formula; symmetry; theory; remark; ε(0)
In7AlP8; F-43m; PBEsol; doubtful; 13.6